Relaxed structures from a DFT study of In on Cd's site in Mg3CdTe4 (P-43m)

They can include metastable forms and reference structures, such as a clean host or a free molecule. Learned potentials proposed many of the starting structures, and made any amorphous part.

A periodic cell (Cd5InMg18Te24, charge +1), relaxed in r2SCAN+rVV10 with forces of up to 0.10 eV/Å left:
48
Lattice="6.4584 -6.4584 6.4584 6.4584 -6.4584 -6.4584 6.4584 12.9167 0" pbc="T T T"
Te 8.086 -4.831 -4.853
Te 11.305 4.854 -4.851
Te 11.291 -1.634 -4.83
Te 8.101 1.655 -4.832
Mg 9.695 0.012 -3.252
Mg 9.721 -6.477 -3.225
Mg 6.438 -3.194 -3.227
Mg 12.948 3.216 -3.225
Mg 9.67 6.499 -3.223
Te 11.278 -4.807 -1.655
Te 8.11 -1.634 -1.66
Te 11.283 1.652 -1.656
Te 8.117 4.825 -1.655
Te 8.103 -8.087 -1.648
Te 4.831 -4.812 -1.644
Te 1.631 -1.612 -1.624
Te 14.551 -1.615 -1.631
Te 4.848 1.635 -1.632
Mg 9.673 -9.657 0.028
Cd 6.469 -6.45 -0.013
Cd 12.918 -6.424 -0.015
Mg 3.258 -3.242 0.029
Mg 9.699 -3.211 -0.008
Mg 16.132 -3.24 -0.039
Cd 6.497 0 -0.01
Cd 12.9 0.016 -0.012
Mg 9.695 3.233 -0.006
Mg 3.266 3.26 -0.042
Cd 6.479 6.44 -0.012
Te 11.283 -8.069 1.627
Te 8.098 -4.817 1.618
Te 4.845 -1.632 1.629
Te 11.286 -1.62 1.628
Te 8.107 1.644 1.629
Te 14.547 1.65 1.628
Te 11.294 4.839 1.621
Te 8.106 8.091 1.632
Mg 9.713 -6.407 3.211
Mg 6.509 -3.203 3.21
Mg 12.92 -3.214 3.216
Mg 9.698 0.013 3.222
Mg 6.474 3.236 3.219
Mg 12.884 3.222 3.21
Mg 9.68 6.43 3.211
Te 4.848 -4.829 4.838
Te 8.097 -1.615 4.827
Te 11.3 1.634 4.832
In 6.468 -6.451 6.447

A periodic cell (Cd5InMg18Te24, charge -1), relaxed in r2SCAN+rVV10:
48
Lattice="6.4584 -6.4584 6.4584 6.4584 -6.4584 -6.4584 6.4584 12.9167 0" pbc="T T T"
Te 11.463 4.995 -4.983
Te 11.298 -1.623 -4.826
Te 8.134 1.654 -4.796
Te 8.125 -4.801 -4.618
Mg 12.807 3.31 -3.301
Mg 9.78 6.348 -3.307
Mg 12.882 -3.24 -3.199
Mg 9.697 -0.01 -3.208
Mg 6.46 3.226 -3.222
Mg 9.683 -6.504 -3.14
Mg 6.427 -3.23 -3.146
Te 17.562 1.639 -1.668
Te 8.106 11.107 -1.684
Te 11.289 -4.845 -1.576
Te 14.541 -1.697 -1.602
Te 8.086 -1.611 -1.592
Te 4.819 1.635 -1.638
Te 11.283 1.638 -1.628
Te 8.104 4.82 -1.645
Te 14.514 4.767 -1.602
Te 11.237 8.057 -1.609
Cd 12.968 -6.445 0.036
Mg 9.658 -3.25 0.022
Cd 6.442 0.03 0.01
Cd 12.924 -0.016 -0.016
Mg 9.668 3.214 0.003
Cd 12.896 6.437 -0.02
Cd 6.461 6.477 -0.037
Mg 9.662 9.642 0.036
Mg 16.246 -3.136 0.117
Mg 3.195 3.199 0.074
Mg 16.101 3.202 0.054
Te 11.313 -8.11 1.627
Te 8.054 -4.851 1.632
Te 4.797 -1.612 1.622
Te 11.266 -1.642 1.641
Te 11.255 4.805 1.639
Te 8.072 1.639 1.661
Te 14.533 1.565 1.669
Te 8.032 8.083 1.659
Mg 9.669 -6.537 3.234
Mg 6.363 -3.249 3.241
Mg 9.66 -0.018 3.243
Mg 12.867 3.16 3.215
Mg 9.61 6.415 3.219
Te 8.067 -1.642 4.834
Te 11.215 1.625 4.844
In 7.53 -5.388 5.391

A periodic cell (Cd5InMg18Te24, atomic moments summing to 0.6 μB), relaxed in r2SCAN+rVV10:
48
Lattice="6.4584 -6.4584 6.4584 6.4584 -6.4584 -6.4584 6.4584 12.9167 0" pbc="T T T"
Te 8.185 -4.727 -4.75
Te 11.311 -1.603 -4.818
Te 8.082 1.623 -4.821
Te 11.205 4.748 -4.746
Mg 9.725 -6.447 -3.21
Mg 6.466 -3.187 -3.213
Mg 9.695 0.01 -3.235
Mg 12.924 3.207 -3.21
Mg 9.667 6.472 -3.208
Te 8.087 -8.071 -1.654
Te 4.849 -4.823 -1.65
Te 11.307 -4.809 -1.623
Te 8.107 -1.611 -1.625
Te 14.569 -1.636 -1.646
Te 11.285 1.626 -1.623
Te 4.827 1.654 -1.641
Te 8.088 4.824 -1.629
Mg 9.662 -9.658 -0.008
Cd 12.935 -6.465 -0.017
Cd 6.471 -6.446 -0.005
Mg 16.124 -3.252 -0.004
Mg 3.268 -3.238 -0.008
Mg 9.695 -3.22 -0.006
Cd 6.475 0.033 -0.01
Cd 12.922 -0.019 -0.013
Mg 9.701 3.242 -0.005
Mg 3.271 3.273 -0.003
Cd 6.464 6.476 -0.017
Te 11.297 -8.095 1.607
Te 8.106 -4.815 1.628
Te 4.831 -1.601 1.61
Te 11.288 -1.635 1.633
Te 14.558 1.622 1.61
Te 8.106 1.657 1.633
Te 11.291 4.839 1.626
Te 8.091 8.115 1.608
Mg 9.729 -6.442 3.195
Mg 6.477 -3.187 3.189
Mg 12.922 -3.221 3.222
Mg 9.698 0.012 3.214
Mg 6.468 3.238 3.224
Mg 12.915 3.209 3.191
Mg 9.666 6.465 3.193
Te 8.182 -8.168 4.721
Te 4.752 -4.725 4.722
Te 8.117 -1.629 4.808
Te 11.282 1.647 4.812
In 6.465 -6.449 6.448

A periodic cell (Cd5InMg18Te24, atomic moments summing to 0.6 μB), relaxed in r2SCAN+rVV10:
48
Lattice="6.4584 -6.4584 6.4584 6.4584 -6.4584 -6.4584 6.4584 12.9167 0" pbc="T T T"
Te 8.122 1.565 -4.809
Te 8.238 -4.712 -4.705
Te 11.241 4.669 -4.748
Mg 9.75 -6.477 -3.196
Mg 6.483 -3.19 -3.186
Mg 9.744 -0.036 -3.213
Mg 12.976 3.15 -3.199
Mg 6.503 3.186 -3.235
Mg 9.711 6.403 -3.213
Te 4.823 -4.82 -1.654
Te 4.836 1.627 -1.652
Te 8.077 -8.067 -1.642
Te 11.342 -4.847 -1.606
Te 14.602 -1.661 -1.621
Te 8.124 -1.619 -1.597
Te 11.34 1.579 -1.602
Te 8.129 4.771 -1.629
Cd 12.937 -6.512 0.02
Cd 6.448 -6.431 -0.009
Mg 16.152 -3.324 -0.016
Mg 3.231 -3.209 -0.03
Mg 9.723 -3.25 -0.004
Cd 6.484 0.041 0
Cd 12.973 -0.042 0.038
Mg 9.744 3.195 0.002
Mg 3.302 3.258 -0.005
Mg 16.11 3.251 -0.013
Cd 6.498 6.441 -0.038
In 12.829 -12.773 0.083
Te 11.275 -8.123 1.642
Te 8.115 -4.835 1.621
Te 11.323 -1.678 1.643
Te 4.839 -1.612 1.592
Te 8.138 1.629 1.648
Te 4.898 4.827 1.638
Te 11.332 4.798 1.626
Te 8.12 8.073 1.587
Te 14.601 1.608 1.653
Mg 9.686 -6.476 3.233
Mg 6.485 -3.2 3.165
Mg 9.716 -0.042 3.216
Mg 6.5 3.211 3.244
Mg 12.965 3.219 3.238
Mg 9.681 6.411 3.17
Te 4.711 -4.71 4.669
Te 8.071 -8.06 4.843
Te 8.114 -1.662 4.82
Te 11.315 1.598 4.791

A periodic cell (Cd5InMg18Te24, charge -1), relaxed in r2SCAN+rVV10:
48
Lattice="6.4584 -6.4584 6.4584 6.4584 -6.4584 -6.4584 6.4584 12.9167 0" pbc="T T T"
Te 7.922 -4.978 -4.98
Te 11.257 -1.638 -4.781
Te 8.098 1.646 -4.82
Te 11.28 4.815 -4.582
Mg 9.605 -6.343 -3.312
Mg 6.571 -3.297 -3.298
Mg 12.936 -3.204 -3.208
Mg 9.691 0.031 -3.199
Mg 6.52 3.261 -3.191
Mg 12.973 3.224 -3.118
Mg 9.702 6.519 -3.118
Te 11.296 -11.06 -1.661
Te 8.152 -8.038 -1.599
Te 4.878 -4.756 -1.589
Te 11.282 -4.809 -1.649
Te 1.842 -1.596 -1.63
Te 8.108 -1.627 -1.628
Te 14.585 -1.618 -1.622
Te 11.303 1.615 -1.569
Te 4.864 1.727 -1.583
Te 8.102 4.856 -1.552
Cd 12.928 -6.456 -0.036
Cd 6.496 -6.421 0.006
Mg 9.725 -3.201 0.004
Cd 6.487 0.038 -0.011
Cd 12.965 -0.016 0.037
Mg 9.745 3.271 0.043
Mg 9.723 -9.612 0.056
Mg 3.296 -3.192 0.065
Mg 16.204 -3.182 0.084
Mg 3.145 3.156 0.125
Cd 6.433 6.462 0.07
Te 11.357 -8.051 1.676
Te 8.14 -4.779 1.658
Te 11.319 -1.625 1.671
Te 4.864 -1.543 1.665
Te 14.598 1.641 1.65
Te 8.136 1.663 1.659
Te 11.339 4.868 1.665
Te 8.098 8.121 1.655
Mg 9.79 -6.38 3.243
Mg 6.53 -3.121 3.226
Mg 9.753 0.048 3.256
Mg 13.038 3.286 3.275
Mg 9.746 6.557 3.274
Te 8.191 -1.594 4.853
Te 11.343 1.668 4.855
In 11.862 5.413 5.436

A periodic cell (Cd11InMg36Te48, charge +1), relaxed in r2SCAN+rVV10:
96
Lattice="6.4584 12.9167 6.4584 6.4584 6.4584 -12.9167 -6.4584 12.9167 -6.4584" pbc="T T T"
Mg 3.235 12.913 -16.137
Mg 0.038 16.121 -16.116
Te 4.817 14.562 -14.556
Te 1.63 17.744 -14.536
Te 4.824 27.462 -14.548
Mg 3.202 9.714 -12.878
Cd 0.001 12.922 -12.913
Mg 3.233 16.145 -12.904
Cd -0.001 19.379 -12.89
Mg 3.226 22.598 -12.911
Te 4.829 11.292 -11.287
Te 1.633 14.551 -11.279
Te -1.64 17.738 -11.272
Te 4.822 17.746 -11.278
Te 1.637 21.012 -11.274
Te 4.821 24.193 -11.281
Mg 3.203 6.493 -9.659
Mg 0 9.694 -9.679
Mg 6.423 9.714 -9.661
Mg 3.229 12.923 -9.682
Mg -3.202 12.951 -9.71
Mg 6.449 16.144 -9.691
Mg 0.007 16.153 -9.685
Mg 9.659 19.334 -9.713
Mg 3.222 19.37 -9.682
Mg 6.449 22.598 -9.686
Mg 3.228 25.824 -9.688
Te 4.825 8.09 -8.084
Te 1.643 11.279 -8.094
Te 8.097 11.275 -8.097
Te -1.627 14.549 -8.089
Te 4.824 14.554 -8.094
Te 1.63 17.742 -8.083
Te 8.081 17.743 -8.088
Te 4.815 21.011 -8.095
Te 11.288 20.999 -8.085
Te 1.636 24.195 -8.096
Te 8.092 24.192 -8.094
Te 4.818 27.474 -8.1
Mg 3.234 3.235 -6.454
Cd 0.003 6.463 -6.455
Cd 0.026 12.921 -6.457
Cd 6.459 12.92 -6.462
Mg 3.228 16.145 -6.46
Mg 9.661 16.123 -6.492
Mg -3.203 16.172 -6.492
Cd -0.004 19.379 -6.457
Cd 6.433 19.376 -6.457
Mg 3.224 22.602 -6.461
Mg -3.2 9.663 -6.416
Mg 3.23 9.694 -6.449
Te 1.637 8.092 -4.823
Te -1.62 11.286 -4.826
Te 4.833 11.284 -4.827
Te -4.832 14.539 -4.831
Te 1.643 14.554 -4.82
Te 8.104 14.556 -4.821
Te -1.639 17.734 -4.819
Te 4.818 17.737 -4.821
Te 11.296 17.752 -4.833
Te 1.636 21.014 -4.811
Te 8.083 21.007 -4.823
Te 4.818 24.196 -4.82
Mg 0.035 3.255 -3.253
Mg -0.036 22.581 -3.252
Mg 3.232 6.464 -3.226
Mg 0.011 9.686 -3.222
Mg 6.456 9.686 -3.229
Mg -3.202 12.875 -3.2
Mg 3.233 12.911 -3.234
Mg 0.005 16.14 -3.231
Mg 6.453 16.143 -3.234
Mg 3.226 19.366 -3.228
Te 1.628 4.833 -1.628
Te 4.822 8.096 -1.633
Te 1.638 11.287 -1.634
Te -1.641 14.553 -1.641
Te 4.82 14.552 -1.642
Te 1.634 17.734 -1.636
Te 8.094 17.738 -1.639
Te 4.814 21.014 -1.637
Te 1.624 24.209 -1.618
In 0 0.004 0.001
Cd 0.001 6.489 0.002
Mg 3.225 9.686 -0.006
Cd 0 12.914 0.001
Cd 6.457 12.917 -0.023
Mg 3.229 16.14 -0.007
Cd -0.001 19.356 0.001
Te 1.642 8.102 1.644
Te 4.828 11.285 1.626
Te 8.09 14.547 1.629
Te 1.641 14.554 1.642
Te 4.821 17.734 1.635
Te 1.634 21 1.636
Mg 3.225 6.455 3.226

A periodic cell (Cd11InMg36Te48, charge -1), relaxed in r2SCAN+rVV10:
96
Lattice="6.4584 12.9167 6.4584 6.4584 6.4584 -12.9167 -6.4584 12.9167 -6.4584" pbc="T T T"
Te 1.666 21.042 -17.565
Mg 3.242 19.345 -16.105
Mg 3.227 25.831 -16.122
Te 1.628 17.705 -14.542
Te 4.794 27.471 -14.537
Cd 6.453 12.914 -12.915
Mg 3.219 16.13 -12.917
Cd -0.006 19.367 -12.938
Mg 3.228 22.6 -12.916
Te 4.82 11.277 -11.274
Te 1.632 14.542 -11.278
Te 8.093 14.544 -11.273
Te -1.644 17.729 -11.286
Te 4.828 17.716 -11.278
Te 1.633 20.996 -11.284
Te 4.822 24.196 -11.276
Te 8.081 27.477 -11.25
Mg 6.369 29.164 -9.779
Mg 3.225 12.913 -9.685
Mg -0.003 16.134 -9.692
Mg 6.465 16.133 -9.665
Mg 9.651 19.343 -9.7
Mg 3.235 19.364 -9.691
Mg -0.001 22.597 -9.693
Mg 6.467 22.6 -9.685
Mg 9.674 25.83 -9.696
Mg 3.234 25.852 -9.681
Mg 6.441 9.7 -9.637
Te 4.793 8.081 -8.089
Te 1.635 11.272 -8.098
Te 8.079 11.304 -8.056
Te -1.618 14.541 -8.093
Te 4.811 14.545 -8.083
Te 1.637 17.727 -8.105
Te 8.099 17.7 -8.077
Te 4.833 20.994 -8.099
Te 11.119 21.033 -8.12
Te 1.639 24.189 -8.104
Te 8.079 24.213 -8.088
Te 4.832 27.498 -8.112
In -5.368 13.995 -7.536
Mg 3.226 9.674 -6.463
Cd -0.001 12.913 -6.47
Mg 3.224 16.142 -6.451
Cd -0.002 19.357 -6.469
Cd 6.49 19.371 -6.455
Mg 3.24 22.597 -6.463
Cd 6.443 25.859 -6.483
Cd 6.48 12.957 -6.426
Mg -3.256 16.115 -6.406
Mg 9.805 16.254 -6.356
Mg 9.648 22.612 -6.439
Te 11.48 17.927 -4.999
Te 1.639 20.982 -4.855
Te 4.852 24.197 -4.851
Te 1.639 8.083 -4.824
Te -1.63 11.274 -4.828
Te 4.827 11.282 -4.832
Te 1.629 14.546 -4.816
Te 8.125 14.588 -4.82
Te 4.825 17.735 -4.822
Te -1.631 17.756 -4.824
Te 8.108 20.986 -4.791
Mg 9.8 19.277 -3.325
Mg -0.018 22.552 -3.254
Mg 3.214 6.44 -3.227
Mg -0.002 9.669 -3.241
Mg 3.228 12.908 -3.233
Mg -0.01 16.147 -3.227
Mg 6.479 16.151 -3.222
Mg 3.231 19.374 -3.228
Mg 6.466 22.585 -3.24
Mg 3.217 25.771 -3.222
Te 8.126 17.748 -1.657
Te 1.672 24.026 -1.683
Te 1.618 4.832 -1.626
Te -1.641 8.09 -1.641
Te 4.82 8.08 -1.648
Te 1.633 11.264 -1.644
Te -1.616 14.539 -1.615
Te 4.818 14.552 -1.648
Te 1.63 17.741 -1.636
Te 4.847 20.988 -1.639
Mg 3.223 9.665 -0.008
Cd 0.004 12.899 0.005
Cd 6.456 12.911 -0.011
Mg 3.23 16.148 -0.001
Mg 9.671 16.13 -0.012
Cd 0.003 19.399 0.004
Cd 6.488 19.355 -0.027
Mg 3.243 22.557 0.009
Te 4.815 11.264 1.616
Te 1.628 14.543 1.618
Te 8.082 14.537 1.616
Te 4.83 17.762 1.609
Mg 6.394 16.122 3.243

A periodic cell (Cd5InMg18Te24, charge -1), relaxed in r2SCAN+rVV10:
48
Lattice="6.4584 -6.4584 6.4584 6.4584 -6.4584 -6.4584 6.4584 12.9167 0" pbc="T T T"
In 6.592 -6.358 -6.189
Te 11.35 -1.533 -4.824
Te 8.07 1.566 -4.781
Te 11.073 4.612 -4.664
Te 8.466 -4.423 -4.455
Mg 12.877 -3.207 -3.214
Mg 9.698 -0.017 -3.189
Mg 6.467 3.213 -3.218
Mg 12.88 3.188 -3.196
Mg 9.654 6.429 -3.198
Mg 9.746 -6.444 -3.149
Mg 6.455 -3.147 -3.148
Te 14.566 -1.65 -1.656
Te 4.795 1.644 -1.651
Te 11.29 1.591 -1.57
Te 8.046 4.831 -1.596
Te 14.524 4.831 -1.645
Te 11.297 8.071 -1.643
Te 11.361 -4.843 -1.55
Te 8.077 -1.563 -1.541
Mg 3.245 -3.204 -0.066
Mg 16.127 3.204 -0.06
Cd 6.462 -6.456 0.008
Cd 12.96 -6.536 0.029
Mg 16.08 -3.295 0.008
Mg 9.683 -3.242 -0.012
Cd 12.942 -0.058 0.018
Cd 6.438 0.082 0.046
Mg 9.687 3.243 -0.008
Mg 3.314 3.325 -0.001
Cd 6.47 6.555 -0.014
Te 11.274 -8.142 1.603
Te 8.095 -4.819 1.635
Te 11.281 -1.669 1.648
Te 4.801 -1.597 1.617
Te 14.563 1.603 1.615
Te 11.268 4.832 1.628
Te 8.101 8.158 1.606
Te 8.093 1.692 1.669
Mg 9.698 -6.494 3.187
Mg 6.414 -3.219 3.192
Mg 9.684 -0.001 3.206
Mg 12.926 3.209 3.178
Mg 9.66 6.491 3.193
Te 14.61 4.733 4.683
Te 11.214 8.15 4.714
Te 8.108 -1.657 4.783
Te 11.257 1.652 4.786

A periodic cell (Cd5InMg18Te24, charge -1), relaxed in r2SCAN+rVV10:
48
Lattice="6.4584 -6.4584 6.4584 6.4584 -6.4584 -6.4584 6.4584 12.9167 0" pbc="T T T"
Te 11.316 -1.573 -4.804
Te 8.06 1.575 -4.797
Te 8.288 -4.612 -4.603
Te 11.105 4.637 -4.637
Mg 9.72 -6.442 -3.173
Mg 6.465 -3.183 -3.171
Mg 12.899 -3.221 -3.221
Mg 9.689 -0.001 -3.196
Mg 6.463 3.219 -3.223
Mg 12.901 3.191 -3.18
Mg 9.656 6.437 -3.184
Te 14.578 -1.669 -1.654
Te 4.788 1.664 -1.652
Te 11.331 -4.83 -1.582
Te 8.085 -1.589 -1.575
Te 11.29 1.593 -1.577
Te 8.047 4.825 -1.595
Te 14.519 4.849 -1.629
Te 11.31 8.062 -1.631
Cd 6.458 -6.458 0.024
Cd 12.949 -6.519 -0.008
Mg 16.104 -3.279 0.039
Mg 3.267 -3.242 -0.031
Mg 9.679 -3.242 -0.006
Cd 12.938 -0.071 -0.003
In 0.011 0.021 0.001
Cd 6.438 0.072 -0.001
Mg 9.692 3.242 -0.007
Mg 16.104 3.239 -0.026
Mg 3.267 3.279 0.039
Cd 6.432 6.513 -0.018
Te 11.304 -8.131 1.595
Te 8.099 -4.82 1.644
Te 11.278 -1.667 1.643
Te 4.807 -1.575 1.597
Te 14.56 1.577 1.602
Te 8.09 1.672 1.645
Te 11.269 4.823 1.641
Te 8.062 8.133 1.589
Mg 9.727 -6.488 3.178
Mg 6.436 -3.176 3.167
Mg 9.682 -0.001 3.202
Mg 12.925 3.173 3.168
Mg 9.632 6.483 3.172
Te 4.639 -4.634 4.599
Te 14.715 4.633 4.607
Te 8.124 -1.656 4.792
Te 11.244 1.648 4.793

A periodic cell (Cd5InMg18Te24, charge +1), relaxed in HSE06:
48
Lattice="6.4584 -6.4584 6.4584 6.4584 -6.4584 -6.4584 6.4584 12.9167 0" pbc="T T T"
Te 8.086 -4.831 -4.853
Te 11.305 4.854 -4.851
Te 11.291 -1.634 -4.83
Te 8.101 1.655 -4.832
Mg 9.695 0.012 -3.252
Mg 9.721 -6.477 -3.225
Mg 6.438 -3.194 -3.227
Mg 12.948 3.216 -3.225
Mg 9.67 6.499 -3.223
Te 11.278 -4.807 -1.655
Te 8.11 -1.634 -1.66
Te 11.283 1.652 -1.656
Te 8.117 4.825 -1.655
Te 8.103 -8.087 -1.648
Te 4.831 -4.812 -1.644
Te 1.631 -1.612 -1.624
Te 14.551 -1.615 -1.631
Te 4.848 1.635 -1.632
Mg 9.673 -9.657 0.028
Cd 6.469 -6.45 -0.013
Cd 12.918 -6.424 -0.015
Mg 3.258 -3.242 0.029
Mg 9.699 -3.211 -0.008
Mg 16.132 -3.24 -0.039
Cd 6.497 0 -0.01
Cd 12.9 0.016 -0.012
Mg 9.695 3.233 -0.006
Mg 3.266 3.26 -0.042
Cd 6.479 6.44 -0.012
Te 11.283 -8.069 1.627
Te 8.098 -4.817 1.618
Te 4.845 -1.632 1.629
Te 11.286 -1.62 1.628
Te 8.107 1.644 1.629
Te 14.547 1.65 1.628
Te 11.294 4.839 1.621
Te 8.106 8.091 1.632
Mg 9.713 -6.407 3.211
Mg 6.509 -3.203 3.21
Mg 12.92 -3.214 3.216
Mg 9.698 0.013 3.222
Mg 6.474 3.236 3.219
Mg 12.884 3.222 3.21
Mg 9.68 6.43 3.211
Te 4.848 -4.829 4.838
Te 8.097 -1.615 4.827
Te 11.3 1.634 4.832
In 6.468 -6.451 6.447

A periodic cell (Cd5InMg18Te24, charge -1), relaxed in HSE06:
48
Lattice="6.4584 -6.4584 6.4584 6.4584 -6.4584 -6.4584 6.4584 12.9167 0" pbc="T T T"
Te 11.463 4.995 -4.983
Te 11.298 -1.623 -4.826
Te 8.134 1.654 -4.796
Te 8.125 -4.801 -4.618
Mg 12.807 3.31 -3.301
Mg 9.78 6.348 -3.307
Mg 12.882 -3.24 -3.199
Mg 9.697 -0.01 -3.208
Mg 6.46 3.226 -3.222
Mg 9.683 -6.504 -3.14
Mg 6.427 -3.23 -3.146
Te 17.562 1.639 -1.668
Te 8.106 11.107 -1.684
Te 11.289 -4.845 -1.576
Te 14.541 -1.697 -1.602
Te 8.086 -1.611 -1.592
Te 4.819 1.635 -1.638
Te 11.283 1.638 -1.628
Te 8.104 4.82 -1.645
Te 14.514 4.767 -1.602
Te 11.237 8.057 -1.609
Cd 12.968 -6.445 0.036
Mg 9.658 -3.25 0.022
Cd 6.442 0.03 0.01
Cd 12.924 -0.016 -0.016
Mg 9.668 3.214 0.003
Cd 12.896 6.437 -0.02
Cd 6.461 6.477 -0.037
Mg 9.662 9.642 0.036
Mg 16.246 -3.136 0.117
Mg 3.195 3.199 0.074
Mg 16.101 3.202 0.054
Te 11.313 -8.11 1.627
Te 8.054 -4.851 1.632
Te 4.797 -1.612 1.622
Te 11.266 -1.642 1.641
Te 11.255 4.805 1.639
Te 8.072 1.639 1.661
Te 14.533 1.565 1.669
Te 8.032 8.083 1.659
Mg 9.669 -6.537 3.234
Mg 6.363 -3.249 3.241
Mg 9.66 -0.018 3.243
Mg 12.867 3.16 3.215
Mg 9.61 6.415 3.219
Te 8.067 -1.642 4.834
Te 11.215 1.625 4.844
In 7.53 -5.388 5.391

A periodic cell (Cd5InMg18Te24, net moment 1 μB), relaxed in HSE06:
48
Lattice="6.4584 -6.4584 6.4584 6.4584 -6.4584 -6.4584 6.4584 12.9167 0" pbc="T T T"
Te 8.182 -4.728 -4.755
Te 11.301 -1.6 -4.82
Te 8.082 1.617 -4.82
Te 11.194 4.735 -4.735
Mg 9.722 -6.442 -3.215
Mg 6.468 -3.19 -3.215
Mg 9.695 0.012 -3.222
Mg 6.47 3.236 -3.233
Mg 12.926 3.202 -3.203
Mg 9.665 6.471 -3.202
Te 8.092 -8.073 -1.655
Te 14.569 -1.634 -1.654
Te 4.849 -4.826 -1.648
Te 11.31 -4.812 -1.625
Te 8.103 -1.612 -1.621
Te 11.289 1.627 -1.613
Te 4.826 1.652 -1.645
Te 8.084 4.831 -1.621
Mg 9.673 -9.667 -0.021
Cd 6.472 -6.452 -0.006
Cd 12.937 -6.471 -0.019
Mg 16.118 -3.259 -0.009
Mg 3.265 -3.231 -0.018
Mg 9.696 -3.224 -0.008
In 0.009 -0.005 0
Cd 6.47 0.037 -0.01
Cd 12.93 -0.027 -0.007
Mg 9.698 3.244 -0.002
Mg 3.266 3.273 -0.008
Cd 6.455 6.485 -0.011
Te 11.299 -8.097 1.602
Te 8.101 -4.814 1.623
Te 4.829 -1.602 1.607
Te 11.291 -1.639 1.632
Te 14.566 1.621 1.606
Te 8.101 1.656 1.631
Te 11.293 4.837 1.627
Te 8.094 8.12 1.605
Mg 9.727 -6.442 3.187
Mg 6.473 -3.188 3.186
Mg 9.697 0.012 3.208
Mg 6.463 3.241 3.221
Mg 12.924 3.208 3.186
Mg 9.671 6.472 3.19
Te 8.18 -8.16 4.718
Te 4.77 -4.741 4.727
Te 8.114 -1.627 4.802
Te 11.282 1.645 4.805

A periodic cell (Cd5InMg18Te24, charge +1), relaxed in DD-RSH-CAM:
48
Lattice="6.4584 -6.4584 6.4584 6.4584 -6.4584 -6.4584 6.4584 12.9167 0" pbc="T T T"
Te 8.089 -4.826 -4.847
Te 11.285 -1.637 -4.825
Te 8.107 1.658 -4.827
Te 11.301 4.85 -4.845
Mg 9.721 -6.477 -3.226
Mg 6.436 -3.195 -3.226
Mg 9.695 0.013 -3.249
Mg 12.95 3.217 -3.224
Mg 9.67 6.5 -3.224
Te 8.109 -8.089 -1.652
Te 11.272 -4.804 -1.661
Te 8.113 -1.64 -1.665
Te 11.28 1.659 -1.66
Te 8.123 4.822 -1.661
Te 4.826 -4.81 -1.648
Te 1.636 -1.614 -1.627
Te 14.556 -1.618 -1.637
Te 4.843 1.637 -1.638
Mg 9.673 -9.657 0.028
Cd 6.469 -6.45 -0.012
Cd 12.918 -6.424 -0.016
Mg 3.258 -3.242 0.029
Mg 9.699 -3.212 -0.008
Mg 16.132 -3.239 -0.039
Cd 6.497 0 -0.011
Cd 12.9 0.016 -0.013
Mg 9.696 3.234 -0.006
Mg 3.265 3.259 -0.041
Cd 6.479 6.439 -0.013
Te 11.28 -8.073 1.63
Te 8.102 -4.813 1.624
Te 4.843 -1.636 1.632
Te 11.28 -1.623 1.633
Te 8.114 1.647 1.634
Te 14.55 1.654 1.631
Te 11.291 4.834 1.627
Te 8.108 8.095 1.635
Mg 9.713 -6.407 3.21
Mg 6.507 -3.204 3.211
Mg 12.919 -3.214 3.216
Mg 9.698 0.013 3.225
Mg 6.474 3.236 3.218
Mg 12.886 3.223 3.211
Mg 9.68 6.431 3.21
Te 4.843 -4.827 4.835
Te 8.1 -1.621 4.823
Te 11.298 1.641 4.827
In 6.468 -6.451 6.448

A periodic cell (Cd5InMg18Te24, charge -1), relaxed in DD-RSH-CAM:
48
Lattice="6.4584 -6.4584 6.4584 6.4584 -6.4584 -6.4584 6.4584 12.9167 0" pbc="T T T"
Te 11.459 4.99 -4.976
Te 11.291 -1.626 -4.822
Te 8.14 1.657 -4.791
Te 8.129 -4.796 -4.611
Mg 12.808 3.311 -3.301
Mg 9.78 6.349 -3.309
Mg 12.881 -3.24 -3.199
Mg 9.697 -0.01 -3.205
Mg 6.46 3.226 -3.223
Mg 9.683 -6.504 -3.141
Mg 6.425 -3.231 -3.146
Te 17.557 1.641 -1.672
Te 8.11 4.817 -1.651
Te 8.111 11.105 -1.688
Te 11.284 -4.842 -1.582
Te 14.546 -1.7 -1.608
Te 8.089 -1.617 -1.596
Te 4.813 1.637 -1.644
Te 11.28 1.645 -1.632
Te 14.519 4.765 -1.606
Te 11.232 8.058 -1.613
Cd 12.968 -6.444 0.035
Mg 9.658 -3.251 0.022
Cd 6.442 0.031 0.009
Cd 12.924 -0.017 -0.017
Mg 9.668 3.215 0.004
Cd 12.896 6.436 -0.02
Cd 6.461 6.477 -0.038
Mg 9.662 9.642 0.036
Mg 16.246 -3.136 0.117
Mg 3.195 3.198 0.074
Mg 16.101 3.202 0.054
Te 11.31 -8.115 1.63
Te 8.057 -4.846 1.638
Te 4.795 -1.617 1.625
Te 11.259 -1.645 1.645
Te 11.252 4.801 1.646
Te 8.078 1.642 1.666
Te 14.536 1.569 1.672
Te 8.034 8.088 1.662
Mg 9.669 -6.537 3.233
Mg 6.36 -3.25 3.241
Mg 9.66 -0.017 3.245
Mg 12.869 3.161 3.215
Mg 9.61 6.416 3.218
Te 8.07 -1.649 4.83
Te 11.212 1.631 4.84
In 7.531 -5.388 5.392
